At the r2SCAN+SOC level, the (11-20) rhombohedral PtAg3 surface (space group R-3m) (7.0 Å thick film) shows an E_vac − EF of 4.34 eV. According to HSE12s, a neutral vacancy on the Pd sublattice (site 5 of 5) in tetragonal MnPd14Ga (space group P4/mmm) (32 atoms per supercell) (remark: doubtful) has a net μ_spin per cell of 16.12 μ_B. At the WC level, the (110) cubic In2Ge surface (space group Fm-3m) (4.8 Å thick film) (remark: doubtful: it includes the strain energy of another functional's geometry) shows a surface formation energy of 0.60 J m⁻². According to GGA-PBEsol, neutral Sn on the Pd site in orthorhombic PdCuSn4 (space group Fmmm) (24 atoms per supercell) (remark: doubtful) has a N(E) within ~0.4 eV of EF of 0.412 states/eV per atom.